Computed values

Task: estimate the r²SCAN+rVV10 result for ordered Ba0.5Ca0.5Te (R-3m).
Answer: electron effective mass m_n* (density of states) 0.96 mₑ, effective density of states at the conduction band edge at 300 K 2.4e+19 per cm³, energy difference between the first and second conduction bands 2.30 eV, effective hole mass 0.58 mₑ, hole density-of-states effective mass 0.57 mₑ and valence band effective density of states N_v at 300 K 1.1e+19 per cm³

Q: What does DFT (r2SCAN) give for Ba3Ca2Ag3 (Cmcm)?
A: The second-order elastic constant C44 is 7.1 GPa, the second-order elastic constant C55 is 14.7 GPa and the second-order elastic constant C66 is 11.7 GPa.

Task: estimate the r²SCAN+rVV10 result for C7H9LiO9S (P-1).
Answer: ratio of bulk modulus to shear modulus 2.32, compressional wave velocity 4.41 km/s, transverse elastic wave velocity v_t 2.30 km/s, Debye sound velocity v_D 2.58 km/s, T_Debye 367 K and minimum phonon thermal conductivity 1.1 W m⁻¹ K⁻¹

Q: What does DFT (r2SCAN) give for ScZnAl2 (P4/mmm)?
A: The ε_2^inter(0.5 eV) is 22, the ε_2^inter(0.75 eV) is 22, the ε_2^inter(1 eV) is 21, the ε_2^inter(1.25 eV) is 21, the ε_2^inter(1.5 eV) is 20 and the ε_2^inter(2 eV) is 28.

Task: estimate the r²SCAN+rVV10 result for Cs3LaPu2S6 (C2/m).
Answer: theoretical direct band gap 0.75 eV and theoretical band gap with SOC 0.68 eV

Q: What does DFT (r2SCAN) give for CaAg6Ga2 (P4/mmm)?
A: The L* (CIELAB colour) is 90, the CIE 1976 a* coordinate is -1, the yellowness (b*) is 6 and the CIELAB chroma C* is 6.

Task: estimate the DFT (r2SCAN) result for YScRu (I4mm).
Answer: ε_2^inter(0.5 eV) 41, ε_2^inter(0.75 eV) 19, ε_2^inter(1 eV) 31, ε_2^inter(1.25 eV) 32, ε_2^inter(1.5 eV) 27 and ε_2^inter(2 eV) 15

Task: estimate the r²SCAN+rVV10 result for NiPdNbTe3 (P21/m).
Answer: Te 5s PDOS per atom integrated over occupied states 1.8, mean energy of the filled tellurium 5s states measured from the Fermi level -11.57 eV, Te 5p PDOS per atom integrated over occupied states 4.2 and mean energy of the filled tellurium 5p states measured from the Fermi level -3.33 eV

Task: estimate the r²SCAN+rVV10 shifted to the HSE06 gap result for RbAgZrSe3 (P21/m).
Answer: theoretical E_onset − E_g 0.40 eV, threshold energy for direct absorption of 10 per micrometer 2.55 eV, direct optical absorption coefficient α at λ = 589 nm 4.4 per μm and maximum theoretical PV efficiency for a 0.5-micrometer-thick absorber (direct absorption only) 20.7 %

Task: estimate the r²SCAN+rVV10 result for CuAsSe2 (Pnma).
Answer: occupied Se 4p band center relative to the valence band maximum -3.76 eV

Q: What does DFT (r2SCAN) give for MgTaCoIr (F-43m)?
A: The theoretical band gap is 0.00 eV.

Task: estimate the DFT (r2SCAN) result for LaCo4Sn12 (Im-3).
Answer: N(E_F) 0.49 per eV per atom

Q: What does r²SCAN+rVV10 shifted to the HSE06 gap give for C4H6N2O (C2/c)?
A: The refractive index along the b axis at 589 nm is 1.63, the n(589 nm) at 25° from the a axis is 1.69 and the principal index of refraction at λ = 589 nm with vibration direction 10° from c is 1.76.

Task: estimate the r²SCAN+rVV10 shifted to the HSE06 gap result for RbHgIrCl6 (P312).
Answer: long-wavelength refractive index 1.89, high-frequency dielectric constant 3.55, 589 nm refractive index 1.95, birefringence in the long-wavelength limit 0.112, birefringence at a wavelength of 589 nm 0.152 and reciprocal dispersive power 16

Task: estimate the DFT (r2SCAN) result for LaGaIrO6 (P-31c).
Answer: average Bader volume of La 19.3 Å³, average Bader volume of Ga 7.0 Å³, average Bader volume of Ir 10.6 Å³ and average Bader volume of O 13.8 Å³

Q: What does DFT (r2SCAN) give for BiSc2MoO8 (Cmmm)?
A: The shear modulus of elasticity is 81.1 GPa, the modulus of elasticity is 210 GPa, the Poisson coefficient is 0.30, the crystal density is 5.82 g/cm³, the K is 168 GPa and the A^U is 1.7.

Task: estimate the r²SCAN+rVV10 result for CsTbBeSe3 (Cmcm).
Answer: effective hole mass parallel to a 0.25 mₑ, c-axis hole mass m_h,c 3.5 mₑ and b-axis hole effective mass 5.1 mₑ

Task: estimate the DFT (r2SCAN) result for Ca7Mg (I4/mmm).
Answer: ρλ along the worst axis 19.5 ×10⁻¹⁶ Ω m²

Q: What does hybrid DFT (HSE06) give for Sr4Bi3F17 (P1)?
A: The theoretical direct band gap is 6.41 eV, the theoretical band gap with SOC is 5.51 eV and the theoretical direct gap E_g,dir with spin-orbit coupling included is 5.52 eV.

Q: What does r²SCAN+rVV10 give for Cs2Rb3TlBr6 (C2/m)?
A: The atomic volume is 41.6 Å³/atom.

Q: What does r²SCAN with spin–orbit coupling give for Ag2CuPO4 (P1)?
A: The valence-band spin splitting Δ_v is 44 meV, the spin splitting Δ_CB is 0.00 meV and the spin-splitting coefficient α for conduction electrons is 0.07 eV Å.

Task: estimate the hybrid DFT (HSE06) result for CsCmS4 (P4/nbm).
Answer: theoretical band gap 2.11 eV

Q: What does r²SCAN with spin–orbit coupling give for TlNb2PS10 (Pc)?
A: The valence-band spin splitting Δ_v is 4 meV and the spin splitting Δ_CB is 14 meV.

Task: estimate the r²SCAN+rVV10 result for Cu2HgGeTe2Se2 (C2).
Answer: Cu 3d PDOS per atom integrated over occupied states 9.8, mean energy of the filled copper 3d states measured from the Fermi level -2.37 eV, Hg 5d PDOS per atom integrated over occupied states 10, mean energy of the filled mercury 5d states measured from the Fermi level -7.45 eV, Ge 4s PDOS per atom integrated over occupied states 1.4 and mean energy of the filled germanium 4s states measured from the Fermi level -9.87 eV

Task: estimate the r²SCAN+U result for Bi2MgVO6 (P21/c).
Answer: O 2p PDOS per atom integrated over occupied states 5.1 and occupied O 2p band center relative to the valence band maximum -3.51 eV

Task: estimate the DFT (r2SCAN) result for RhCu3Al6 (Pnnm).
Answer: real part ε_1 of the complex permittivity for 633 nm light 3.6 and ε″(633 nm) 23

Task: estimate the DFT (r2SCAN) result for Pd3InSn2 (P21/m).
Answer: atomic volume 19.6 Å³/atom

Q: What does DFT (r2SCAN) give for Mg2Au3Bi (P4/mmm)?
A: The N(E_F) is 0.35 per eV per atom.

Q: What does DFT (r2SCAN) give for Ta5Mo4Pt (P4/mmm) (remark: metallic, and in good metals electrons carry most of the heat)?
A: The ratio of bulk modulus to shear modulus is 3.01, the compressional wave velocity is 4.88 km/s, the transverse elastic wave velocity v_t is 2.34 km/s, the Debye sound velocity v_D is 2.64 km/s, the T_Debye is 307 K and the minimum phonon thermal conductivity is 0.82 W m⁻¹ K⁻¹.

Task: estimate the r²SCAN+rVV10 result for Tl2CeAcSe4 (P2/m).
Answer: atomic volume 32.4 Å³/atom

Q: What does DFT (r2SCAN) give for TiV2Ir (F-43m)?
A: The mean Bader charge on titanium atoms is 1.31 e, the mean Bader charge on vanadium atoms is 0.64 e and the mean Bader charge on iridium atoms is -2.60 e.

Q: What does r²SCAN shifted to the HSE06 gap give for Ca2YVO6 (P21/c)?
A: The refractive index (589 nm, nearly ⊥ bc plane) is 2.36, the principal index of refraction at λ = 589 nm with vibration direction 7° from c is 2.39 and the refractive index along the b axis at 589 nm is 2.40.